Calculated properties

With rev-vdW-DF2, we obtain for SiH3 on Si-terminated NbSi2(10-12) with a preadsorbed N(CH3)2 density of 3.9 × 10¹⁴ cm⁻² (1.53 nm² cell) a shortest adsorbate-surface Si-Si bond length of 2.34 Å, a shortest Si-Nb distance (adsorbate Si, surface Nb) of 2.78 Å, a shortest H-Nb distance (adsorbate H, surface Nb) of 1.97 Å and a longest Si-H bond length in the adsorbate of 1.58 Å.
Calculations on SiH3SiH2SiH2 adsorbed on Si-terminated TaSi2(10-12) precovered with 3.9 N(CH3)2 per nm² (1.53 nm² cell) with rev-vdW-DF2 (remark: the surface itself rearranges; the layer rearranges into a higher form than its reference, and a lower one may exist; an adsorbed state may be short-lived) yield a shortest adsorbate-surface Si-Si bond length of 2.32 Å, a shortest Si-Ta distance (adsorbate Si, surface Ta) of 2.61 Å, a shortest H-Ta distance (adsorbate H, surface Ta) of 1.85 Å, a longest Si-H bond length in the adsorbate of 1.81 Å and a longest Si-Si bond length in the adsorbate of 2.35 Å.